We ran r2SCAN on CaPd₂Zn₃ in P6/mmm, hexagonal and found that its Ca-site Vzz is 4.70 ×10²¹ V/m², its EFG asymmetry parameter η at the Ca site is 0.00, its magnitude of e²qQ/h at the Ca site is 4.63 MHz, its frequency of the uppermost Ca NQR line is 0.993 MHz, its Pd-site Vzz is 0.78 ×10²¹ V/m² and its EFG asymmetry parameter η at the Pd site is 0.00.
When Rb2AcTa2O7 in I4/mmm is calculated with r2SCAN, the Rb-site Vzz is 2.47 ×10²¹ V/m², the EFG asymmetry parameter η at the Rb site is 0.00, the magnitude of e²qQ/h at the Rb site is 7.99 MHz, the frequency of the uppermost Rb NQR line is 3.99 MHz, the Ac-site Vzz is -1.02 ×10²¹ V/m² and the EFG asymmetry parameter η at the Ac site is 0.00.
When AgAl in P4/nmm, tetragonal is calculated with r2SCAN, the Ag-site Vzz is -4.99 ×10²¹ V/m², the EFG asymmetry parameter η at the Ag site is 0.00, the Al-site Vzz is -1.69 ×10²¹ V/m², the EFG asymmetry parameter η at the Al site is 0.00, the magnitude of e²qQ/h at the Al site is 5.99 MHz and the frequency of the uppermost Al NQR line is 1.80 MHz.
We ran r2SCAN on VPd₅Zn₄ in P4/mmm, tetragonal and found that its V-site Vzz is 2.85 ×10²¹ V/m², its EFG asymmetry parameter η at the V site is 0.09, its magnitude of e²qQ/h at the V site is 3.58 MHz and its frequency of the uppermost V NQR line is 0.767 MHz.